| formula | space group | theory | volume [Å³/atom] |
|---|---|---|---|
| Sc3OsRuAu | I4/mmm | r2SCAN+SOC | 17 |